DFT results

| compound | case | functional | result |
|---|---|---|---|
| gas-phase reaction SnCl$_{2}$I$_{2}$ + HI → SnClI$_{3}$ + HCl | - | ωB97M-V//ωB97X-D3(BJ) | Eckart tunneling correction factor for the highest transition state at 100 °C 1.3; Eckart tunneling correction factor for the highest transition state at 200 °C 1.2; Eckart tunneling correction factor for the highest transition state at 300 °C 1.1; Eckart tunneling correction factor for the highest transition state at 400 °C 1.1 |
| the gas-phase reaction Hf(MeCp)2(CH3)2 + SiH3OSiOSiH3 → Hf(Si(CH3)(OSiH3)2)(MeCp)2(CH3) | second reactant: a molecular model of a twofold Si, which is a silylene; surface modeled: silica | ωB97M-V//ωB97X-D3(BJ) | Eckart tunneling correction factor for the highest transition state at 100 °C 1; Eckart tunneling correction factor for the highest transition state at 200 °C 1; Eckart tunneling correction factor for the highest transition state at 300 °C 1; Eckart tunneling correction factor for the highest transition state at 400 °C 1 |
| the gas-phase abstraction Al(CH3)3 + NH2 → Al(CH2)(CH3)2 + NH3 | - | ωB97M-V//ωB97X-D3(BJ) | Eckart tunneling correction factor for the highest transition state at 100 °C 1; Eckart tunneling correction factor for the highest transition state at 200 °C 1; Eckart tunneling correction factor for the highest transition state at 300 °C 1; Eckart tunneling correction factor for the highest transition state at 400 °C 1 |
| gas-phase ligand exchange MoH2Cp2 + Al(N(CH3)2)3 → MoH(N(CH3)2)Cp2 + AlH(N(CH3)2)2 | - | ωB97M-V//ωB97X-D3(BJ) | Eckart tunneling correction factor for the highest transition state at 100 °C 1; Eckart tunneling correction factor for the highest transition state at 200 °C 1; Eckart tunneling correction factor for the highest transition state at 300 °C 1; Eckart tunneling correction factor for the highest transition state at 400 °C 1 |
| gas-phase protolysis Sc(acac)3 + HI → Sc(acac)2I + Hacac | Hacac: acetylacetone (enol), acac: acetylacetonate | ωB97M-V//ωB97X-D3(BJ) | Eckart tunneling correction factor for the highest transition state at 100 °C 1; Eckart tunneling correction factor for the highest transition state at 200 °C 1; Eckart tunneling correction factor for the highest transition state at 300 °C 1; Eckart tunneling correction factor for the highest transition state at 400 °C 1 |
| gas-phase OA reaction Rh(hfac)(CO)$_{2}$ + NH$_{3}$ ⟶ RhH(hfac)(NH$_{2}$)(CO)$_{2}$ | hfac: hexafluoroacetylacetonate | ωB97M-V//ωB97X-D3(BJ) | Eckart tunneling correction factor for the highest transition state at 100 °C 2.2; Eckart tunneling correction factor for the highest transition state at 200 °C 1.6; Eckart tunneling correction factor for the highest transition state at 300 °C 1.4; Eckart tunneling correction factor for the highest transition state at 400 °C 1.3 |
| addition reaction Cu(acac)(g) + NH$_{3}$(g) → CuH(acac)(NH$_{2}$)(g) | acac: acetylacetonate | ωB97M-V//ωB97X-D3(BJ) | κ(Eckart, 100 °C) at the highest triplet-path TS 6.4; κ(Eckart, 200 °C) at the highest triplet-path TS 3; κ(Eckart, 300 °C) at the highest triplet-path TS 2.1; κ(Eckart, 400 °C) at the highest triplet-path TS 1.7 |